DFT results

Calculations on the band of the antisymmetric deformation of CH3 bonded to Ir (mixed with the umbrella of CH3 bonded to N; antisymmetric deformation of CH3 bonded to Si; 2 modes per cell) at the reacting site after the step SiMe3* → SiMe2* + Me* (earlier: SiMe3(NMe2) dissociates at its bond to NMe2) on adsorbate-free Ir(111) (1.0 nm² surface cell) with r2SCAN+rVV10 (remark: such values missed their lab check in r2SCAN+rVV10; the product may have lower forms) yield a ν̃_harm of the band's lowest-wavenumber component of 1423 cm^-1 and a position of the band's highest-lying mode in the harmonic approximation of 1432 cm^-1.
Calculations on the band of the antisymmetric N-C stretch of CH3 bonded to N (mixed with the rock of CH3 bonded to N; the lower in wavenumber of 2 such; 3 modes per cell) at the reacting site after the step Hf(NMe2)4 → Hf(NMe2)3* + NMe2* on bare GaN(10-10) (1.0 nm² cell) with r2SCAN+rVV10 (remark: the product may have lower forms) yield a ν̃_harm of the band's lowest-wavenumber component of 1048 cm^-1 and a position of the band's highest-lying mode in the harmonic approximation of 1060 cm^-1.
Calculations on the band of the C-H stretch of CH2 bonded to C and two Ru (the higher in wavenumber of 2 such; 2 modes per cell) at the reacting site after the step Et* → CH2=CH2* + H* (earlier: Et is adsorbed alone) on adsorbate-free Ru(0001) (1.0 nm² surface cell) with r2SCAN+rVV10 (remark: such values missed their lab check in r2SCAN+rVV10; the product may have lower forms) yield a ν̃_harm of the band's lowest-wavenumber component of 3109 cm^-1 and a position of the band's highest-lying mode in the harmonic approximation of 3122 cm^-1.
With r2SCAN+rVV10, we obtain for the band of the antisymmetric deformation of SiH3 bonded to Si (2 modes per cell) at the reacting site after the step SiH3CH3(g) → SiH3* + CH3* (at two bonded surface atoms (bare Si and bare Si)) on otherwise hydrogen-terminated Si(110) surface (1.3 nm² surface cell) (remark: the product may have lower forms) a ν̃_harm of the band's lowest-wavenumber component of 936 cm^-1 and a position of the band's highest-lying mode in the harmonic approximation of 941 cm^-1.
With r2SCAN+rVV10, we obtain for the band of the bend of OH bonded to two Al (the higher in wavenumber of 2 such; 5 modes per cell) at the reacting site before the step O-H* + Ru(EtCp)2 → O-Ru(EtCp)* + EtCpH on hydroxylated alpha-Al$_{2}$O$_{3}$ (0001) carrying 15.3 × 10¹⁴ bridging OH/cm² (1.4 nm² surface cell) (remark: such values missed their lab check in r2SCAN+rVV10) a ν̃_harm of the band's lowest-wavenumber component of 901 cm^-1 and a position of the band's highest-lying mode in the harmonic approximation of 963 cm^-1.
With r2SCAN+rVV10, we obtain for the band of the O-H stretch of hydrogen-bonded OH bonded to Si (the higher in wavenumber of 2 such; 2 modes per cell) at the reacting site before the step O-H* + (O)2Hf(C5H5)(NMe2)* → (O)3Hf(C5H5)* + HNMe2 (earlier: HfCp(NMe2)3 binds at O-H and loses NMe2 as HNMe2, then the grafted group loses NMe2 as HNMe2 to another O-H) on amorphous SiO$_{2}$ slab bearing 4.1 OH per square nanometer of surface (1.5 nm² surface cell) (remark: such values missed their lab check in r2SCAN+rVV10; one small patch, and a learned potential made the glass) a ν̃_harm of the band's lowest-wavenumber component of 3600 cm^-1, a position of the band's highest-lying mode in the harmonic approximation of 3625 cm^-1, a harmonic vibrational frequency for an electric field normal to the surface of 3604 cm^-1 and a ν̃_harm for in-plane polarised light of 3612 cm^-1.
With r2SCAN+rVV10, we obtain for the band of the bend of OH bonded to Ga (the higher in wavenumber of 2 such; 2 modes per cell) at the reacting site after the step O-H* + MoO2Cl2 → O-MoO2Cl* + HCl on OH/H-terminated GaAs(110) (one OH on each surface Ga, one H on each surface As) (1.4 nm² surface cell) (remark: the product may have lower forms) a ν̃_harm of the band's lowest-wavenumber component of 916 cm^-1 and a position of the band's highest-lying mode in the harmonic approximation of 942 cm^-1.
With r2SCAN+rVV10, we obtain for the band of the C-H stretch of CH bonded to two C and Ru (5 modes per cell) at the reacting site after the step O-H* + RuCp2 → O-Ru(C5H5)* + CpH on hydroxylated ($\bar{1}$11)-oriented monoclinic HfO$_{2}$ surface with 2.3 × 10¹⁴ terminal and 2.3 × 10¹⁴ bridging OH per cm² (1.3 nm² surface cell) (remark: such values missed their lab check in r2SCAN+rVV10; the product may have lower forms) a ν̃_harm of the band's lowest-wavenumber component of 3192 cm^-1 and a position of the band's highest-lying mode in the harmonic approximation of 3239 cm^-1.
Calculations on the band of the torsion of OH bonded to Si (2 modes per cell) at the reacting site after the step O-H* + MoO2Cl2 → O-MoO2Cl* + HCl on Si$_{0.5}$Ge$_{0.5}$(100) with OH bonded to each dimer's Si and H bonded to its Ge, alternating from side to side along the dimer row (1.2 nm² surface cell) with r2SCAN+rVV10 (remark: one random arrangement of the alloy; the product may have lower forms) yield a ν̃_harm of the band's lowest-wavenumber component of 406 cm^-1 and a position of the band's highest-lying mode in the harmonic approximation of 428 cm^-1.
Calculations on the band of the Ga-O stretch of OH bonded to Ga and In (2 modes per cell) at the reacting site after the step O-GaMe2* + H2O → O-GaMe(OH)* + CH4 (earlier: GaMe3 binds at O-H and loses Me as CH4) on amorphous InGaZnO$_{4}$ slab bearing 6.9 OH per square nanometer of surface (1.2 nm² surface cell) with r2SCAN+rVV10 (remark: such values missed their lab check in r2SCAN+rVV10; one small patch, and a learned potential made the glass; the product may have lower forms) yield a ν̃_harm of the band's lowest-wavenumber component of 524 cm^-1 and a position of the band's highest-lying mode in the harmonic approximation of 550 cm^-1.
Calculations on the band of the scissor of NH2 bonded to Hf (2 modes per cell) at the reacting site after the step N-Hf(NH2)(NMe2)2* + NH3 → N-Hf(NH2)2(NMe2)* + HNMe2 (earlier: Hf(NMe2)4 binds at N-H and loses NMe2 as HNMe2, then NH3 replaces the grafted group's NMe2 with NH2, releasing HNMe2) on β-Si$_{3}$N$_{4}$(0001) covered with NH$_{2}$ (6.0 nm⁻²) and NH (6.0 nm⁻²) (1.5 nm² surface cell) with r2SCAN+rVV10 (remark: such values missed their lab check in r2SCAN+rVV10; the product may have lower forms) yield a ν̃_harm of the band's lowest-wavenumber component of 1527 cm^-1 and a position of the band's highest-lying mode in the harmonic approximation of 1548 cm^-1.
Calculations on the band of the rock of CH3 bonded to Si (the highest in wavenumber of 3 such; 2 modes per cell) at the reacting site after the step SiMe3(NMe2) → SiMe3* + NMe2* on uncovered MgO(100) (1.4 nm² surface cell) with r2SCAN+rVV10 (remark: such values missed their lab check in r2SCAN+rVV10; the product may have lower forms) yield a ν̃_harm of the band's lowest-wavenumber component of 831 cm^-1 and a position of the band's highest-lying mode in the harmonic approximation of 857 cm^-1.
Calculations on the band of the bend of CH bonded to two C and two Ta (the 2nd highest in wavenumber of 9 such; 2 modes per cell) at the reacting site after the step RuCp2 → Ru(C5H5)* + C5H5* on bare Ta(110) (1.2 nm² cell) with r2SCAN+rVV10 (remark: such values missed their lab check in r2SCAN+rVV10; the product may have lower forms) yield a ν̃_harm of the band's lowest-wavenumber component of 1237 cm^-1 and a position of the band's highest-lying mode in the harmonic approximation of 1244 cm^-1.
With r2SCAN+rVV10, we obtain for the band of the Si-O stretch of OH bonded to Si (the lower in wavenumber of 2 such; 6 modes per cell) at the reacting site before the step O-H* + Hf(NMe2)4 → O-Hf(NMe2)3* + HNMe2 on 4H-SiC(0001):OH (1 OH per top Si) (1.0 nm² surface cell) (remark: an idealized termination) a ν̃_harm of the band's lowest-wavenumber component of 845 cm^-1 and a position of the band's highest-lying mode in the harmonic approximation of 866 cm^-1.
With r2SCAN+rVV10, we obtain for the band of the skeletal bend at CH bonded to two C and Co (mixed with the antisymmetric Co-C stretch of CH bonded to two C and Co; 2 modes per cell) at the reacting site after the step CoCp(CO)2 → Co(C5H5)(CO)* + CO* on adsorbate-free Rh(111) (1.0 nm² surface cell) (remark: such values missed their lab check in r2SCAN+rVV10; the product may have lower forms) a ν̃_harm of the band's lowest-wavenumber component of 587 cm^-1 and a position of the band's highest-lying mode in the harmonic approximation of 591 cm^-1.
Calculations on the band of the rock of CH3 bonded to N (mixed with the antisymmetric N-C stretch of CH3 bonded to N; the 3rd highest in wavenumber of 4 such; 2 modes per cell) at the reacting site after the step SiMe3(NMe2) → SiMe3* + NMe2* on Mo(110), with half a layer of O in threefold hollows (2×1) (1.1 nm² cell) with r2SCAN+rVV10 (remark: such values missed their lab check in r2SCAN+rVV10; the product may have lower forms) yield a ν̃_harm of the band's lowest-wavenumber component of 1077 cm^-1 and a position of the band's highest-lying mode in the harmonic approximation of 1105 cm^-1.
With r2SCAN+rVV10, we obtain for the band of the C-C stretch of CH3 bonded to C (mixed with the N-C stretch of CH2 bonded to C and N; rock of CH3 bonded to C; the lower in wavenumber of 2 such; 3 modes per cell) at the reacting site after the step N-H* + Hf(NEtMe)4 → N-Hf(NEtMe)3* + HNEtMe on AlN(10-10), with one NH2 on each top Al and one H on each top N (0.9 nm² cell) (remark: noisy force constants; the product may have lower forms) a ν̃_harm of the band's lowest-wavenumber component of 882 cm^-1 and a position of the band's highest-lying mode in the harmonic approximation of 904 cm^-1.